Simulation summary

- wurtzite ZnO (P63mc), Cr on Zn's site, charge +1, 3 unpaired electrons: DFT-r2SCAN Cr off-centering distance d_off 0.11 Å